Formula	Symmetry	Functional	Result
Ag3Cu3P2S8	P1	r2SCAN meta-GGA	avg. on-site spring constant k of Ag 48 N/m; avg. on-site spring constant k of Cu 60 N/m; avg. on-site spring constant k of P 301 N/m; avg. on-site spring constant k of S 154 N/m
GaOF	P4_12_12	r2SCAN meta-GGA	avg. on-site spring constant k of Ga 341 N/m; avg. on-site spring constant k of O 302 N/m; avg. on-site spring constant k of F 125 N/m
CdZnTeSe	I212121	r2SCAN+rVV10	avg. on-site spring constant k of Cd 84 N/m; avg. on-site spring constant k of Zn 90 N/m; avg. on-site spring constant k of Te 126 N/m; avg. on-site spring constant k of Se 117 N/m
Mg2InSbO6	R3	r2SCAN meta-GGA	avg. on-site spring constant k of Mg 172 N/m; avg. on-site spring constant k of In 274 N/m; avg. on-site spring constant k of Sb 583 N/m; avg. on-site spring constant k of O 222 N/m
Ba2FeSbS5	Pnma	r2SCAN+rVV10	avg. on-site spring constant k of Ba 63 N/m; avg. on-site spring constant k of Fe 206 N/m; avg. on-site spring constant k of Sb 135 N/m; avg. on-site spring constant k of S 101 N/m
MgHgTe2	P3m1	r2SCAN+rVV10	avg. on-site spring constant k of Mg 78 N/m; avg. on-site spring constant k of Hg 62 N/m; avg. on-site spring constant k of Te 97 N/m
Heusler MgNi2Sn	-	r2SCAN meta-GGA	avg. on-site spring constant k of Mg 110 N/m; avg. on-site spring constant k of Ni 71 N/m; avg. on-site spring constant k of Sn 155 N/m
GaAlN2	P3m1	r2SCAN meta-GGA	avg. on-site spring constant k of Ga 318 N/m; avg. on-site spring constant k of Al 335 N/m; avg. on-site spring constant k of N 327 N/m
Cs3B6H12Se4Br	P6_3mc	r2SCAN meta-GGA	avg. on-site spring constant k of Cs 21 N/m; avg. on-site spring constant k of B 392 N/m; avg. on-site spring constant k of H 147 N/m; avg. on-site spring constant k of Se 240 N/m; avg. on-site spring constant k of Br 23 N/m
hexagonal Mn5Si3	-	r2SCAN meta-GGA	avg. on-site spring constant k of Mn 167 N/m; avg. on-site spring constant k of Si 184 N/m
Li2O2	P-62m	r2SCAN meta-GGA	avg. on-site spring constant k of Li 73 N/m; avg. on-site spring constant k of O 197 N/m
alpha-PbO2	Pbcn	r2SCAN meta-GGA	avg. on-site spring constant k of Pb 287 N/m; avg. on-site spring constant k of O 163 N/m
La5Pd2O12	C2/m	r2SCAN meta-GGA	avg. on-site spring constant k of La 173 N/m; avg. on-site spring constant k of Pd 559 N/m; avg. on-site spring constant k of O 148 N/m
NaTa3O8	Ibam	r2SCAN meta-GGA	avg. on-site spring constant k of Na 31 N/m; avg. on-site spring constant k of Ta 503 N/m; avg. on-site spring constant k of O 258 N/m
SrBiFeTiO6	R3	r2SCAN+U	avg. on-site spring constant k of Sr 109 N/m; avg. on-site spring constant k of Bi 189 N/m; avg. on-site spring constant k of Fe 233 N/m; avg. on-site spring constant k of Ti 360 N/m; avg. on-site spring constant k of O 171 N/m
Mn2FeGaO6	P1	r2SCAN+U	avg. on-site spring constant k of Mn 304 N/m; avg. on-site spring constant k of Fe 227 N/m; avg. on-site spring constant k of Ga 246 N/m; avg. on-site spring constant k of O 198 N/m
MoO(SO4)	P-1	r2SCAN+U	avg. on-site spring constant k of Mo 451 N/m; avg. on-site spring constant k of S 1214 N/m; avg. on-site spring constant k of O 347 N/m
hexagonal monocalcium aluminate	-	r2SCAN meta-GGA	avg. on-site spring constant k of Ca 119 N/m; avg. on-site spring constant k of Al 471 N/m; avg. on-site spring constant k of O 276 N/m
BaSi6ON8	Imm2	r2SCAN meta-GGA	avg. on-site spring constant k of Ba 57 N/m; avg. on-site spring constant k of Si 603 N/m; avg. on-site spring constant k of O 412 N/m; avg. on-site spring constant k of N 433 N/m
Sc3InS6	R3	r2SCAN meta-GGA	avg. on-site spring constant k of Sc 127 N/m; avg. on-site spring constant k of In 109 N/m; avg. on-site spring constant k of S 113 N/m
Cs2NaBi	P6_3/mmc	r2SCAN+rVV10	avg. on-site spring constant k of Cs 23 N/m; avg. on-site spring constant k of Na 20 N/m; avg. on-site spring constant k of Bi 37 N/m
Ag6TaF12	R-3	r2SCAN meta-GGA	avg. on-site spring constant k of Ag 80 N/m; avg. on-site spring constant k of Ta 651 N/m; avg. on-site spring constant k of F 97 N/m
Be3Mn4Ge3O12S	P-43n	r2SCAN+U	avg. on-site spring constant k of Be 247 N/m; avg. on-site spring constant k of Mn 154 N/m; avg. on-site spring constant k of Ge 615 N/m; avg. on-site spring constant k of O 284 N/m; avg. on-site spring constant k of S 120 N/m
Na3Co2SbO6	C2/m	r2SCAN+U	avg. on-site spring constant k of Na 73 N/m; avg. on-site spring constant k of Co 171 N/m; avg. on-site spring constant k of Sb 560 N/m; avg. on-site spring constant k of O 184 N/m